compound	system	functional	remark	average effective coordination number of Al	average Al bond length [Å]	average atoms-in-molecules (AIM) charge on aluminum [e]	closest Al···Al contact distance [Å]	shortest Al–vacancy distance d(Al–V_O) [Å]	avg. bond-vector change (far from dopants) [Å]
a free-standing (001) film of 6 cation layers cut from antipolar orthorhombic (Pbca) HfO2	indexed on a 10.0 × 5.2 × 5.0 Å cell, bare, doped with 2 Al for Hf and 1 O vacancy per 52 Å² cell, dopants in the middle layers	r²SCAN+rVV10	not checked against measurements; the doped film is only metastable	4.9	1.889	2.51	3.69	2.30	0.05